[r2SCAN+rVV10] OH- and H-passivated Si(100)-2×1 (one of each per dimer, OH lining one side of the row and H the other), Cl atom (in Cl3Sn; bonded to Sn; accepting an H bond from O; one of 3 alike) of reacted SnCl4 (split into Cl3Sn (on Si) and Cl (on Si)), adsorbed at an areal density of 0.85/nm² (remark: the surface is metastable, as it has a lower form; other products may be lower): Cl-Sn bond distance = 2.35 angstrom, H-bond distance as acceptor, measured to the H on the donor O = 2.43 angstrom, height z (z = 0 at the top heavy atom of the adsorbate-free surface) = 1.7 angstrom